orthorhombic Pca2_1 Hf0.5Zr0.5O2 doped with Ge on 3.12% of the cation sites, with uncompensated vacancies on 3.12% of the O sites, stress-free, one quasi-random Zr16Hf15GeO62 cell, uniform polarization reversal through the tetragonal structure by DFT-PBEsol (remark: not checked against measurements) → switching barrier 43.2 meV per formula unit, energy of the reversed state relative to the start, with the dopants left in place 25.4 meV per formula unit, spontaneous polarization (half the charge switched along c) 49.2 μC/cm²
Ge-doped polar orthorhombic (Pca2_1) ZrO2 with Ge on 6.25% of cation sites, the dopants filling adjacent cation planes normal to the polar phase's c axis in turn, stress-free, Zr30Ge2O64 cell, lowest unconstrained path found for polarization reversal in 32 formula units by DFT-PBEsol (remark: not checked against measurements) → switching barrier 4.6 meV per formula unit
Hf0.5Zr0.5O2:Sr (Pca2₁, 6.25% cation-site substitution, 3.12% of O sites vacant for charge balance), stress-free, one quasi-random Hf15Zr15Sr2O62 cell, uniform polarization reversal with oxygen crossing the cation planes, through Pbcm by DFT-r2SCAN (remark: not checked against measurements) → switching barrier 139.4 meV per formula unit, energy of the reversed state relative to the start, with the dopants left in place 0.7 meV per formula unit, spontaneous polarization (half the charge switched along c) 63.5 μC/cm²
Hf0.5Zr0.5O2:Ca (Pca2₁, 3.12% cation-site substitution, 1.56% of O sites vacant for charge balance), (001) film at +3% biaxial strain, one quasi-random Zr16Hf15CaO63 cell, lowest unconstrained path found for polarization reversal in 32 formula units by r2SCAN+rVV10 (remark: not checked against measurements; the path passes a structure below both polar states; its saddle is one of uniform reversal) → switching barrier 5.3 meV per formula unit
wurtzite GaN with B on 8.33% of the cation sites, (0001) film at +2% biaxial strain, one quasi-random Ga44B4N48 cell, lowest unconstrained path found for polarization reversal in 48 formula units by DFT (LDA) (remark: not checked against measurements) → switching barrier 107.1 meV per formula unit
wurtzite GaN with Ca on 12.5% of the cation sites and Hf on 12.5% of the cation sites, stress-free, one quasi-random Ga36Ca6Hf6N48 cell, uniform polarization reversal through the layered hexagonal structure by DFT (LDA) (remark: not checked against measurements) → switching barrier 262.5 meV per formula unit, energy of the reversed state relative to the start, with the dopants left in place -3.4 meV per formula unit, spontaneous polarization (half the charge switched along c) 120.7 μC/cm²
AlN (wurtzite), In content 50% of cation sites, stress-free, one quasi-random Al24In24N48 cell, lowest unconstrained path found for polarization reversal in 48 formula units by DFT-r2SCAN (remark: not checked against measurements) → switching barrier 90.6 meV per formula unit
wurtzite AlN with Be on 8.33% of the cation sites and O on 8.33% of the anion sites, stress-free, one quasi-random Al44Be4N44O4 cell, lowest unconstrained path found for polarization reversal in 48 formula units by DFT (LDA) (remark: not checked against measurements) → switching barrier 83.3 meV per formula unit
polar Pca2₁ phase of Hf0.5Zr0.5O2 with 3.12 cat.% Gd and 3.12 cat.% Ta, stress-free, one quasi-random Hf15Zr15GdTaO64 cell, lowest unconstrained path found for polarization reversal in 32 formula units by DFT (LDA) (remark: not checked against measurements) → switching barrier 43.0 meV per formula unit
polar orthorhombic (Pca21) ZrO2 with Mg on 3.12% of the cation sites and compensating vacancies on 1.56% of the O sites, (001) film at 0% biaxial strain, one quasi-random Zr31MgO63 cell, uniform polarization reversal through the tetragonal structure by DFT-PBEsol (remark: not checked against measurements) → switching barrier 32.1 meV per formula unit, energy of the reversed state relative to the start, with the dopants left in place 7.1 meV per formula unit, spontaneous polarization (half the charge switched along c) 50.1 μC/cm²
wz-AlN with B on 25% of all cation sites, added plane by plane to adjacent (0001) layers, stress-free, Al36B12N48 cell, uniform polarization reversal through the layered hexagonal structure by DFT-r2SCAN (remark: not checked against measurements) → switching barrier 565.5 meV per formula unit, energy of the reversed state relative to the start, with the dopants left in place -0.1 meV per formula unit
wurtzite GaN with Mg on 4.17% of the cation sites and Si on 4.17% of the cation sites, stress-free, one quasi-random Ga44Mg2Si2N48 cell, uniform polarization reversal through the layered hexagonal structure by r2SCAN+rVV10 (remark: not checked against measurements) → switching barrier 475.2 meV per formula unit, energy of the reversed state relative to the start, with the dopants left in place 0.4 meV per formula unit, spontaneous polarization (half the charge switched along c) 134.5 μC/cm²
wurtzite Al0.67Sc0.33N with Si on 6.25% of the cation sites and compensating vacancies on 2.08% of the cation sites, stress-free, one quasi-random Al28Sc16Si3N48 cell, uniform polarization reversal through the layered hexagonal structure by DFT (LDA) (remark: not checked against measurements) → switching barrier 69.8 meV per formula unit, energy of the reversed state relative to the start, with the dopants left in place -3.3 meV per formula unit, spontaneous polarization (half the charge switched along c) 110.9 μC/cm²
Pca2₁ HfO2, (011) film at -3% biaxial strain, lowest unconstrained path found for polarization reversal in 32 formula units by r2SCAN+rVV10 (remark: not checked against measurements; the path passes a structure below both polar states) → switching barrier 16.4 meV per formula unit
(Li, Zr)-codoped w-GaN with Li on 2.08% and Zr on 4.17% of cation sites, stress-free, one quasi-random Ga45Zr2LiN48 cell, lowest unconstrained path found for polarization reversal in 48 formula units by DFT (LDA) (remark: not checked against measurements) → switching barrier 110.5 meV per formula unit
W-doped polar orthorhombic (Pca2_1) Hf0.5Zr0.5O2 with W on 12.5% of the cation sites and compensating vacancies on 6.25% of the cation sites, stress-free, one quasi-random Zr14Hf12W4O64 cell, lowest unconstrained path found for polarization reversal in 32 formula units by DFT-PBEsol (remark: not checked against measurements; the polar phase is strongly distorted) → switching barrier 40.5 meV per formula unit